DFT results

ordered SnZr0.5Ti0.5O3 (No. 99) (at 4 GPa) was studied in DFT (PBEsol), where its mean atomic volume equals 13.0 Å3/atom. Within MACE-MPA-0 (machine-learned potential), spinel Ga2MgO4 (No. 227) is found to have a mean atomic volume of 10.8 Å3/atom. MgPbO3 (R3c) (at 5 GPa) was studied in DFT-LDA, where its mean atomic volume equals 11.3 Å3/atom. HfSc2O5 (No. 36) was studied in WC, where its calculated VBM–CBM gap equals 4.61 eV. WTi (No. 65) (+1.5% uniaxial strain along [010]) was studied in DFT (PBE), where its lowest zone-center optical phonon frequency (negative if imaginary) equals 147.2 cm⁻¹. Within MACE-MPA-0 (machine-learned potential), TiMoCN (R3m) is found to have a VRH shear modulus G of 102.1 GPa, a modulus of elasticity (Hill average) of 270.0 GPa, an elastic stiffness constant C11 of 425.6 GPa, an elastic stiffness constant C12 of 226.2 GPa, an elastic stiffness constant C13 of 161.1 GPa and an elastic stiffness constant C33 of 356.0 GPa. Within DFT (PBEsol), ordered Ba0.5Sr0.5TiO3 (No. 6) (+2.4% biaxial strain in the (100) plane) is found to have an out-of-plane strain normal to (100) of -1.929 %. Within PBE+D3(BJ), ReMo2WS8 (No. 187) (-1.2% biaxial strain in the (0001) plane) is found to have a mean atomic volume of 16.9 Å3/atom. Within r2SCAN meta-GGA, Bi3Ni4Sb (No. 164) (P-3m1 order with 50% unlike pairs) (remark: doubtful: it includes the strain energy of another functional's geometry) is found to have a configurational energy (P-6m2 ordering taken as zero) of 0.214 meV atom⁻¹. Within PBE+D3(BJ), ordered WS0.25Se1.75 (No. 156) (+2.4% biaxial strain in the (0001) plane, other dimensions held) is found to have a calculated min. direct gap of 0.831 eV. Within r2SCAN meta-GGA, ordered PtTeSe0.5S0.5 (No. 6) is found to have a mean density of states in a window of roughly ±0.2 eV centred on EF of 0.223 states/eV per atom. NiTiGeSi (No. 6) was studied in TPSS (remark: doubtful: it includes the strain energy of another functional's geometry), where its ΔHf equals -0.42 eV atom⁻¹. Within DFT (PBE), AlCo (No. 187) is found to have a density of 5.801 g/cc, a mean nearest-neighbor separation of 2.467 Å, a lattice parameter a of 2.737 Å, a c lattice constant of 3.789 Å and an Al-site bond length averaged over the 12 nearest neighbours of 2.602 Å. Experimentally, AlCo (Pm-3m) has a density of 6.1 g/cm³. Pt3TiSe8 (No. 12) (+1.2% biaxial strain in the (100) plane) was studied in r2SCAN+D3(BJ), where its maximum distance from Ti to its first-shell neighbors equals 2.587 Å and its out-of-plane strain normal to (100) equals -2.278 %. Within DFT (PBE), TiMg4Sr (No. 187) (remark: doubtful: it includes the strain energy of another functional's geometry) is found to have a ΔHf of 0.18 eV atom⁻¹. ordered K0.5Rb0.5Au (No. 225) (-2.4% biaxial strain in the (001) plane) was studied in PBEsol+D3, where its mean atomic volume equals 27.7 Å3/atom. Within DFT (PBE), Pt2Mg (No. 227) is found to have a lowest zone-center optical phonon frequency (negative if imaginary) of -44.75 cm⁻¹. Within DFT (PBEsol), 51R-SiC (+0.75% uniaxial strain along [0001]) is found to have a calculated min. direct gap of 2.985 eV. Measurements on unstrained SiC (3C, F-43m) find a smallest direct gap of 6.0 eV (298 K). Within DFT-LDA, collinsite (MgCa2H4P2O10) is found to have a calculated VBM–CBM gap of 5.51 eV. BaSrAu10 (P6/mmm) (+1.6% uniaxial strain along [0001]) was studied in r2SCAN meta-GGA (remark: doubtful: it includes the strain energy of another functional's geometry), where its energy relative to the unstrained structure equals -2.717 meV atom⁻¹. Within r2SCAN meta-GGA, tetragonal SnK2Br6 (No. 128) is found to have a calculated VBM–CBM gap of 1.94 eV. Ga3NPAs (P3m1) (-1.2% biaxial strain in the (11-20) plane) was studied in DFT (PBEsol), where its mean density of states in a window of roughly ±0.2 eV centred on EF equals 0.085 states/eV per atom, its energy relative to the unstrained structure equals 2.553 meV atom⁻¹ and its average in-plane normal stress (+ tensile, − compressive) equals -2.105 GPa. Within rigid-ion Morse (force field), ordered Sn0.5Ge0.25Si0.25O2 (No. 47) is found to have a mean atomic volume of 10.4 Å3/atom. Na8SeS3 (Pm-3m) was studied in PET-OMat-S (machine-learned potential), where its ΔHf equals -1.08 eV atom⁻¹.